DFT results

* MgPb2Sn2Se5 (space group R3m): revTPSS (remark: doubtful: it includes the strain energy of another functional's geometry) formation energy from the elements -0.67 eV per atom